Compound & Symmetry & Theory & ΔH$_{f}$ [eV/atom] \\
\hline
LuOBr & Pmmn & r2SCAN & -3.12 \\
NaSiH$_{3}$ & P6$_{3}$mc & r2SCAN & -0.05 \\
Tc$_{4}$Fe$_{3}$CaO$_{12}$ & Im-3 & r2SCAN & -1.70 \\
RhNa$_{2}$TeO$_{6}$ & R3 & r2SCAN & -1.37 \\